DFT results

Q: What does r²SCAN+rVV10 give for the reaction HfCl* + 3 F* → Hf vacancy + HfF3Cl(g) at a top Hf atom (originally bonded to 6 F; already out on the surface, 6.3 Å from its lattice site) on fluorinated monoclinic HfO2(-111), with 18.3 F per nm² (in a rebuilt form of the surface, 1.31 nm² cell) (remark: not checked against measurements; the surface has many rebuilt forms, and lower ones may exist; the surface is metastable, as it has a lower form)?
A: The E_des(etch product) is 2.56 eV.